First-principles data

Mg-Pd-Pt compound Mg11Pd4Pt9 [#65] by r2SCAN -> average net Bader charge per Mg atom 1.62 e, average net Bader charge per Pd atom -0.87 e, average net Bader charge per Pt atom -1.59 e
strontium lanthanum indium nitride (SrLa2InN) [#123] by r2SCAN+rVV10 -> average net Bader charge per Sr atom 1.28 e, average net Bader charge per La atom 1.34 e, average net Bader charge per In atom -2.09 e, average net Bader charge per N atom -1.87 e
Li2Pb3CeSe6 [C2/m] by r2SCAN+rVV10 -> average net Bader charge per Li atom 0.91 e, average net Bader charge per Pb atom 0.96 e, average net Bader charge per Ce atom 1.82 e, average net Bader charge per Se atom -1.09 e
Ag12GaAl3 [P4/mmm] by r2SCAN -> average net Bader charge per Ag atom -0.27 e, average net Bader charge per Ga atom 0.25 e, average net Bader charge per Al atom 1.01 e